DFT results

According to ωB97M-V/SMD//B3LYP-D4, TS3 for Al–N cleavage by H₃PO₄ in the AlN cluster model AlCl₂(H₂O)-NH₂ in aqueous solution (3 further explicit waters, etchant at 1 mol/L, a path on which the metal first binds the new group; at this point: Al-N breaks and H transfer) has a Wiberg bond index of the Al–N bond to the leaving group of 0.10, an IAO atomic charge at the Al centre of 1.21 e and a leaving-nitrogen IAO charge of -0.83 e.